{"compound": "NaLiSe", "space_group": "Pnma", "method": "r2SCAN shifted to the HSE06 gap", "long-wavelength index of refraction": 2.07, "optical dielectric constant": 4.29, "refractive index at a wavelength of 589 nm": 2.16, "long-wavelength Δn": 0.016, "birefringence value (Δn) at λ = 589 nm": 0.021, "V-number": 16}
{"compound": "orthorhombic K2Te2O7", "space_group": "#74", "method": "r2SCAN", "energy above the convex hull [meV per atom]": 0.0, "E_coh [eV/atom]": 3.74, "ρ [g/cm³]": 4.86, "E_form (SOC) [eV/atom]": -1.350}
{"compound": "trigonal Sc2Pd4GaAl intermetallic", "space_group": "#164", "method": "r2SCAN", "ε″ (interband, 3 eV)": 12, "ε″ (interband, 5 eV)": 6.2}
{"compound": "hexagonal BaYZn2Ge2 (barium yttrium zinc germanide)", "space_group": "#194", "method": "r2SCAN", "ε′(633 nm)": -0.09, "absorptive part ε_2 of the complex permittivity for 633 nm light": 19}
{"compound": "monoclinic FrMnSe2 (francium manganese selenide)", "space_group": "#15", "method": "r2SCAN+rVV10", "formation enthalpy [eV/atom]": -1.05}
{"compound": "orthorhombic FeRu6Al5 intermetallic", "space_group": "#65", "method": "r2SCAN", "elastic stiffness constant C44 [GPa]": 144, "elastic stiffness constant C55 [GPa]": 146, "elastic stiffness constant C66 [GPa]": 101}
{"compound": "trigonal PuCuZnP2 (plutonium copper zinc phosphide)", "space_group": "#156", "method": "r2SCAN", "NN Cu–P separation [Å]": 2.40, "NN Zn–P separation [Å]": 2.40, "NN Pu–P separation [Å]": 2.83}
{"compound": "hexagonal YScPt intermetallic", "space_group": "#189", "method": "r2SCAN", "shear modulus μ [GPa]": 23.0, "Young modulus [GPa]": 63.7, "Poisson ratio": 0.39, "ρ [g/cm³]": 8.06, "bulk modulus of elasticity [GPa]": 93.2, "A^U": 0.35}
{"compound": "monoclinic BiGeTe3", "space_group": "#12", "method": "r2SCAN+rVV10", "density of electronic states at ε_F [per eV per atom]": 0.052}
{"compound": "monoclinic KCdMnCl6 (potassium cadmium manganese chloride)", "space_group": "#15", "method": "r2SCAN+U+rVV10 shifted to the HSE06 gap", "long-wavelength index of refraction": 1.81, "optical dielectric constant": 3.27, "refractive index at a wavelength of 589 nm": 1.85, "long-wavelength Δn": 0.195, "birefringence value (Δn) at λ = 589 nm": 0.473, "direct-transition absorption onset at α = 1 × 10⁴ cm⁻¹ [eV]": 1.98}
{"compound": "LaRuPO", "space_group": "P4/nmm", "method": "r2SCAN", "plasma energy [eV]": 2.64, "v_F,rms [×10⁵ m/s]": 3.85, "ρλ [×10⁻¹⁶ Ω m²]": 32.8, "smallest intraband plasma frequency [eV]": 0.58, "maximum plasma frequency [eV]": 3.21, "ρλ along the most favorable axis [×10⁻¹⁶ Ω m²]": 23.1}
{"compound": "tetragonal AuGa intermetallic", "space_group": "#140", "method": "r2SCAN", "mean ε2 over 800–2500 nm (interband only, no Drude term)": 24}